DFT results

## free-standing ZrO2 slab (parent phase: non-polar orthorhombic Pbcn, orientation: (010), cation layers: 6), indices for (a, b, c) = (5.0, 5.6, 5.2) Å, 1 H2O(ads) per 26 Å² on each side
r²SCAN on r²SCAN+rVV10 geometries results
remark: the same calculation in r2SCAN+rVV10 missed its lab check; the Pbcn crystal isn't quite a minimum; the bare film is only metastable; it may have no barrier to the lower form; only metastable
energy change from the bare film (per H2O taken up, negative if favorable): -3.276 eV

## T-phase (P42/nmc) Hf0.5Zr0.5O2 (001) film with 6 layers of metal ions and vacuum on both sides, Miller indices referred to a 3.6 × 3.6 × 5.2 Å cell, alternating Hf and Zr planes, 2 HF adsorbed per 26 Å² cell on each surface
LDA on r²SCAN+rVV10 geometries results
remark: not checked against measurements; the bare film is only metastable; it may have no barrier to the lower form; only metastable
energy change from the bare film (per HF taken up, negative if favorable): -2.053 eV

## free-standing (101) slab of polar orthorhombic (Pca21) HfO2 with 12 cation layers, P ∥ c, F⁻(ads) on the P+ face and substitutional F_O on the P− face, 1 of each per 36 Å² cell
PBEsol on r²SCAN+rVV10 geometries results
remark: not checked against measurements; the bare film is only metastable
energy change from the bare film (per pair of charges put on the faces, taking up HF and giving off H2O, negative if favorable): -4.735 eV